According to harmonic transition-state theory on optB88-vdW//rev-vdW-DF2, *CH₃ decomposition to *CH₂ + *H over Rh(211) already covered by 7.5 CH₃/nm² (in-plane cell area 1.07 nm²) (remark: the same calculation in rev-vdW-DF2 missed its lab check on clean surfaces' barriers; an adsorbed state may be short-lived; the layer rearranges into a higher form than its reference, and a lower one may exist) has a log10 kb (s⁻¹ per site, unit coverages) at 300 °C of 8.0.
According to harmonic transition-state theory on optB88-vdW//rev-vdW-DF2, the reaction Si3H8* → SiH3SiHSiH3* + H* on Si-terminated IrSi(011) (axes b < a < c) precovered with 4.4 PF3 per nm² (1.57 nm² cell) (remark: the same calculation in rev-vdW-DF2 missed its lab check on clean surfaces' barriers; an adsorbate has partly split) has a log10 kb (s⁻¹ per site, unit coverages) at 300 °C of -2.0.
According to harmonic transition-state theory on r2SCAN+rVV10//rev-vdW-DF2, the reaction SiH2N(CH3)2* → SiHN(CH3)2* + H* on Co/Si-terminated CoSi2(110) (remark: the same calculation in rev-vdW-DF2 missed its lab check on barriers) has a log10 kb (s⁻¹ per site, unit coverages) at 300 °C of 10.9.
According to harmonic transition-state theory on RPBE//rev-vdW-DF2, the elementary reaction cyclo[C(CH₃)(NCH₃)N(CH₃)SiH₂]_ads → cyclo[C(CH₃)(NCH₃)N(CH₃)SiH]_ads + H_ads over Ni/Si-terminated NiSi(010) (axis setting b < a < c) (remark: no saddle, as the path falls straight to the products) has a log10 kb (s⁻¹ per site, unit coverages) at 300 °C of 7.6.
According to harmonic transition-state theory on optB88-vdW//rev-vdW-DF2, the reaction ScI* + H* → Sc* + HI* on Sc/Si-terminated ScSi(010) (axes c < a < b) (remark: the same calculation in rev-vdW-DF2 missed its lab check on barriers; the saddle is mainly another motion than the bond's breaking) has a log10 kb (s⁻¹ per site, unit coverages) at 300 °C of 12.9.
At the harmonic transition-state theory on rev-vdW-DF2 level, SiICH₃* → SiCH₃* + I* on Mo(110) (remark: this method missed its lab check on barriers; no saddle, as the path falls straight to the products; a reactant or product has no intact minimum) shows a log10 kb (s⁻¹ per site, unit coverages) at 300 °C of -8.8.
At the harmonic transition-state theory on r2SCAN+rVV10//rev-vdW-DF2 level, the reaction AlH(CH3)2* → AlH(CH3)* + CH3* on Al/Co-terminated CoAl(110) precovered with 14.3 Al per nm² (0.91 nm² cell) (remark: the same calculation in rev-vdW-DF2 missed its lab check on clean surfaces' barriers; the slab's lower magnetic state isn't used) shows a log10 kb (s⁻¹ per site, unit coverages) at 300 °C of 7.0 and a log10 of the fraction of gas-phase collisions with the surface that lead to reaction at 300 °C of 0.0.
At the harmonic transition-state theory on RPBE//rev-vdW-DF2 level, Pt(CH₃)(CO)₂(ads) → Pt(CO)₂(ads) + CH₃(ads) on Pt(111) (remark: the barrier may be too low, as DFT didn't follow the whole path; an earlier saddle may be higher) shows a log10 kb (s⁻¹ per site, unit coverages) at 300 °C of 4.8.
At the harmonic transition-state theory on r2SCAN+rVV10//rev-vdW-DF2 level, the step HCOOH* → CHOH* + O* on COD-precovered Ru(0001) (1.3 COD/nm²) (1.59 nm² cell, cod: 1,5-cyclooctadiene) (remark: the same calculation in rev-vdW-DF2 missed its lab check on clean surfaces' barriers; an adsorbed state may be short-lived) shows a log10 kb (s⁻¹ per site, unit coverages) at 300 °C of 2.1.
According to harmonic transition-state theory on rev-vdW-DF2, AlH(CH₃)₂* dissociation to Al(CH₃)₂* + H* on the (100) face of Al-terminated RuAl carrying 11.2 CO per nm² (in-plane cell area 1.07 nm²) (remark: this method missed its lab check on clean surfaces' barriers; the layer rearranges into a higher form than its reference, and a lower one may exist; an adsorbed state may be short-lived; the surface itself rearranges) has a log10 kb (s⁻¹ per site, unit coverages) at 300 °C of 5.0.
At the harmonic transition-state theory on RPBE//rev-vdW-DF2 level, the reaction SiH2I2* → SiH2I* + I* on Si-terminated NiSi2(111) precovered with 1.7 PF3 per nm² (1.15 nm² cell) (remark: an adsorbed state may be short-lived; only an estimate, as no saddle converged) shows a log10 kb (s⁻¹ per site, unit coverages) at 300 °C of -0.9.
According to harmonic transition-state theory on r2SCAN+rVV10//rev-vdW-DF2, Al(CH₃)₃* → Al(CH₃)₂* + CH₃* on acac-precovered (2.4 nm⁻²) Al/Ni-terminated NiAl(110) (1.64 nm² cell, acac: acetylacetonate) (remark: the same calculation in rev-vdW-DF2 missed its lab check on clean surfaces' barriers) has a log10 kb (s⁻¹ per site, unit coverages) at 300 °C of 4.8.
At the harmonic transition-state theory on r2SCAN+rVV10//rev-vdW-DF2 level, the reaction Si3H8* → SiH3SiH2* + SiH3* on Si-terminated Mo5Si3(110) (remark: the same calculation in rev-vdW-DF2 missed its lab check on barriers; it probably has a faster way to split; only an estimate, as no saddle converged; a reactant or product has no intact minimum) shows a log10 kb (s⁻¹ per site, unit coverages) at 300 °C of -3.7.
According to harmonic transition-state theory on rev-vdW-DF2, the reaction SiI3OCH(CH3)2* → SiI2OCH(CH3)2* + I* on Si/Ti-terminated C54-TiSi2(131) (axes a < b < c) (remark: this method missed its lab check on barriers; it probably has a faster way to split) has a log10 kb (s⁻¹ per site, unit coverages) at 300 °C of 1.5 and a log10 of the fraction of gas-phase collisions with the surface that lead to reaction at 300 °C of 0.0.
According to harmonic transition-state theory on optB88-vdW//rev-vdW-DF2, the reaction Ir(cod)(Cp)* + O* → Ir(cod)* + cyclo[CH(O)CHCHCHCH]* on Ir(211) (cod: 1,5-cyclooctadiene) (remark: the same calculation in rev-vdW-DF2 missed its lab check on barriers; the saddle is only one stage's, and another may be higher; the barrier may be far too high, as the path may not begin at the reactant's lowest pose; DFT didn't follow the whole path) has a log10 kb (s⁻¹ per site, unit coverages) at 300 °C of -18.8.
According to harmonic transition-state theory on r2SCAN+rVV10//rev-vdW-DF2, Si₃H₈* + I* → SiH₃SiH₂SiH₂* + HI* at the Si-terminated (101̄2) facet of NbSi₂ with 5.2 I per nm² already preadsorbed (in-plane cell area 1.53 nm²) (remark: the same calculation in rev-vdW-DF2 missed its lab check on clean surfaces' barriers; the layer rearranges into a higher form than its reference, and a lower one may exist; the barrier may be too high, as the path starts above the reactants' lowest state; the surface itself rearranges) has a log10 kb (s⁻¹ per site, unit coverages) at 300 °C of 0.5.